Formula & Symmetry & Case & Method & Remark & Result \\
\hline
HfPtGe$_{2}$(100) & Pmn2$_{1}$ & d$_{slab}$ = 7.7 Å & GGA-PBE & - & work function 4.35 eV \\
Pb$_{2}$SnS$_{2}$Te & P3m1 & fluorine atom occupying a sulfur lattice site (F$_{\mathrm{S}}$) (next to 6 Pb), substituted fraction x = 1/8 & vdW-DF-cx & doubtful: it includes the strain energy of another functional's geometry & substitution energy -1.49 eV \\